DFT results

- non-crystalline InGaZnO$_4$ formed by cooling at 3 kelvin per picosecond, O atom (bonded to 2 In and 2 Zn at 2.03 to 2.21 Å), undefected host, quenched structure no. 5: HSE06 on r²SCAN geometries (remark: such values missed their lab check; a learned potential made the glass) ¹⁷O quadrupolar coupling constant C_Q 3.37 MHz